First-principles data

According to TASK, AgHg2BSe4 (I-4) has a mh* (harmonic average over directions) of 0.139 m₀.
According to TM, orthorhombic Rb2TlBr3 (Immm, orthorhombic) (remark: doubtful) has a mh* (harmonic average over directions) of 1.208 m₀.
At the DFT (PBEsol) level, In5P4Sb (I-4) shows a mh* (harmonic average over directions) of 0.079 m₀.
At the DFT (PBEsol) level, tetragonal Ca4PbTe5 (I4/mmm, tetragonal) shows a mh* (harmonic average over directions) of 0.162 m₀, a Hill shear modulus of 24.86 GPa, a Hill Young's modulus EH of 62.19 GPa, an elastic tensor component C11 of 73.95 GPa and an elastic tensor component C12 of 38.64 GPa.
At the vdW-DF-cx level, monoclinic Cs2KHSe2O8 (C2/m, monoclinic) (remark: doubtful) shows a mh* (harmonic average over directions) of 5.629 m₀.
According to DFT (r2SCAN), Rb2CaZn2Se4 (C2/m) (remark: doubtful) has a mh* (harmonic average over directions) of 0.845 m₀.
At the rSCAN level, triclinic RbCdSbBr5Cl (P1, triclinic) (remark: doubtful) shows a mh* (harmonic average over directions) of 6.587 m₀.
According to PBEsol+D3(BJ), monoclinic Rb2CaZn2Se2S2 (Cm, monoclinic) (remark: doubtful) has a mh* (harmonic average over directions) of 0.839 m₀.
At the rev-vdW-DF2 level, a 2D slab of hexagonal ordered InTe0.5Se0.5 (P63mc, hexagonal) (N = 2 layers) shows a mh* (harmonic average over directions) of 1.735 m₀.
At the DFT-LDA level, rhombohedral CdZn4S2Se3 (R3m, rhombohedral) shows a mh* (harmonic average over directions) of 0.216 m₀.
According to rVV10, monoclinic TlHCl2 (P21/m, monoclinic) has a mh* (harmonic average over directions) of 0.919 m₀, a Hill shear modulus of 4.68 GPa, a Hill Young's modulus EH of 12.51 GPa and a VRH Poisson's ratio of 0.337.
At the DFT (r2SCAN) level, monoclinic ordered FeSi1.25Ge0.75 (C2, monoclinic) shows a mh* (harmonic average over directions) of 0.266 m₀, a Hill shear modulus of 76.41 GPa, a Hill Young's modulus EH of 193.9 GPa, a ΔH_mix relative to FeGe2 (P42/mnm) and FeSi2 (P42/mnm) of 16.32 meV/atom, a VRH Poisson's ratio of 0.269 and a polycrystalline longitudinal sound velocity of 6.763 km s⁻¹.
At the r2SCAN+rVV10 level, a 2D slab of monoclinic TlNbOBr4 (C2, monoclinic) (N = 2 layers) shows a mh* (harmonic average over directions) of 0.542 m₀.
At the DFT-LDA level, a sheet of Ca2HgBr6 (C2/m) (1 layer) shows a mh* (harmonic average over directions) of 1.032 m₀.
According to r2SCAN+D3(BJ), ZrBrClI2 (C2) has a mh* (harmonic average over directions) of 0.745 m₀ and a ΔH_mix relative to ZrBr2I2 (C2/c) and ZrCl2I2 (C2/c) of 0.827 meV/atom.
At the rVV10 level, triclinic ordered Al0.5Ga1.5Te5 (P1, triclinic) (remark: doubtful: it relaxed to a cell whose proportions differ from the given one's by over 8%) shows a mh* (harmonic average over directions) of 0.274 m₀, a Hill shear modulus of 13.15 GPa, a Hill Young's modulus EH of 33.01 GPa, a largest normal-mode wavenumber at the simulation cell's Brillouin-zone center of 323.8 1/cm, a ΔH_mix relative to Al2Te5 (C2/m) and Ga2Te5 (C2/m) of 0.454 meV/atom and a VRH Poisson's ratio of 0.255.